Simulation summary

r2SCAN+SOC run on LaPtPdIn in R3m, (11-20) surface, 9.2 Å film finished: surface energy = 1.14 J/m2
PBEsol run on K2Pd3Te4(001) in Fmmm, 6.7-Å-thick slab finished: surface energy = 0.09 J/m2
HSE03 run on PtGeTe(100) in Pca21, 12.5-Å-thick slab (remark: doubtful: it includes the strain energy of another functional's geometry) finished: surface energy = 0.90 J/m2
SOGGA run on Nb4Pt(100) in C2/m, 19.9-Å-thick slab (remark: doubtful: it includes the strain energy of another functional's geometry) finished: surface energy = 3.47 J/m2